| Formula | Symmetry | Theory | Result |
|---|---|---|---|
| Ba4Sr | I4/m | DFT (r2SCAN) | resistivity times mean free path along worst axis 58.6 ×10⁻¹⁶ Ω m²; spin polarisation of current 35 % |
| hexagonal PrAuIn intermetallic | P-62m, hexagonal | DFT (r2SCAN) | resistivity times mean free path along worst axis 41.9 ×10⁻¹⁶ Ω m² |
| orthorhombic NbW2Mo3 intermetallic | Cmmm, orthorhombic | DFT (r2SCAN) | resistivity times mean free path along worst axis 10.3 ×10⁻¹⁶ Ω m² |
| NiPtBi4 | P21/c | r2SCAN+rVV10 | resistivity times mean free path along worst axis 27.9 ×10⁻¹⁶ Ω m² |
| hexagonal Ti4AlC2Bi | P-6m2, hexagonal | DFT (r2SCAN) | resistivity times mean free path along worst axis 57.1 ×10⁻¹⁶ Ω m² |
| trigonal SbTe2 | P-3m1, trigonal | r2SCAN+rVV10 | resistivity times mean free path along worst axis 15.4 ×10⁻¹⁶ Ω m² |
| orthorhombic lanthanum indium selenide (La2InSe) | Cmcm, orthorhombic | r2SCAN+rVV10 | resistivity times mean free path along worst axis 40.2 ×10⁻¹⁶ Ω m² |
| orthorhombic vanadium manganese arsenide (VMnAs2) | Pnnm, orthorhombic | DFT (r2SCAN) | resistivity times mean free path along worst axis 25.5 ×10⁻¹⁶ Ω m²; spin polarisation of current -33 % |